Computed values

TaHf2LaO8 in #82, on the lattice of LuHf2TaO8; DFT-PBEsol (remark: doubtful); electron effective mass m* 1.80 mₑ
Ga2BSbAs2 in P3m1; DFT-r2SCAN; electron effective mass m* 0.20 mₑ
Sc2In3B3N8 in Pm; DFT-PBEsol; electron effective mass m* 0.25 mₑ
YGaIn2N4 in #6, +1% uniaxial strain along [001]; DFT-PBEsol; electron effective mass m* 0.12 mₑ